Calculated properties

- Al4CuTi in I-4m2, neutral Ti vacancy defect, 24-atom supercell, elemental reference states: LDA defect formation energy 1.76 eV
- GeNbSi3W in Amm2, neutral antisite Ge on the W sublattice, 36-atom supercell, elemental reference states: PBE (remark: doubtful: it includes the strain energy of another functional's geometry) defect formation energy 4.07 eV